Within PBEsol+DMFT, HgMoNi₂ (space group #123) is found to have a largest persistent d-electron local moment in the paramagnet of 0.123 μ_B, a maximum instantaneous local moment of a d shell of 1.791 μ_B and a mass enhancement m*/m of 1.333.
Within HSE06, Au₂Ag₁₂In₅ (space group #12) is found to have a calculated bandgap energy of 0.00 eV.
Ag2BrCl3 (space group Pm) was studied in optB88-vdW, where its density of states within about 0.4 eV of the Fermi energy equals 0.655 states/eV per atom.
Within r2SCAN+D3(BJ), Ga-site As (As(Ga)) in corundum-type Ga₂O₃ (1 out of 16) is found to have a calculated widest gap in the density of states around E_F of 2.138 eV and a calculated E_LUMO − E_HOMO of 2.138 eV. In the lab, undoped Ga2O3 (α, corundum, R-3c) shows a band gap of 5.1 eV.
S-site Se (Se(S)) (site 6 of 8) in ordered Cd₀.₁₂₅Zn₀.₈₇₅S (space group #6) (1 out of 16) was studied in MS-PBEl (remark: doubtful: it includes the strain energy of another functional's geometry), where its energy of substitution equals 0.25 eV.
The (101) surface of RuAl2 (space group I4/mmm) (11.7 Å film) was studied in r2SCAN (remark: doubtful), where its workfunction equals 4.39 eV.
LuScB₂O₆ (space group #148) was studied in TPSSh (remark: doubtful: it includes the strain energy of another functional's geometry), where its formation energy referenced to the R3̄c phases of LuBO₃ and ScBO₃ equals -1.429 meV per atom.
Within r2SCAN, S-site P (P(S)) in Ti₂S₃ (space group #148) (1 out of 18) is found to have an a of 5.950 angstrom, a lattice parameter c of 17.34 angstrom, a mean distance between the dopant and its 4 nearest neighbours of 2.440 angstrom and a change in average atomic volume of 0.296 %.
Within r2SCAN+rVV10, a (010)-oriented surface of ScNb₂B₄ (space group #71) (film thickness 5.0 Å) is found to have a workfunction of 4.38 eV.
Cs₂UI₆ (space group #225) was studied in r2SCAN, where its formation energy equals -1.63 eV per atom.
Ta₅B₂Ge (space group #69) was studied in HISS, where its density of states within about 0.4 eV of the Fermi energy equals 0.231 states/eV per atom.
A (101̄0)-oriented surface of Mg₂Ag₃In (space group #164) (film thickness 8.1 Å) was studied in r2SCAN, where its surface formation energy equals 0.82 J/m².
The (11-20) surface of AuCuGa2O4 (space group P-6m2) (7.5 Å film) was studied in HISS+SOC, where its electron affinity (EA) equals 3.38 eV.
Al substituting for Ge in Sc2GeSe4 (space group I41/amd) (1 in 4) was studied in r2SCAN+rVV10, where its energy of substitution equals -1.35 eV.
Ba-site Sr (Sr(Ba)) in Ba₂NiSbO₆ (space group #139) (1 out of 6) was studied in PBEsol+DMFT, where its largest persistent d-electron local moment in the paramagnet equals 1.004 μ_B and its maximum instantaneous local moment of a d shell equals 1.505 μ_B.
The (11-20) surface of PtPd5 (space group P-6m2) (6.8 Å film) was studied in r2SCAN, where its surface formation energy equals 1.77 J/m².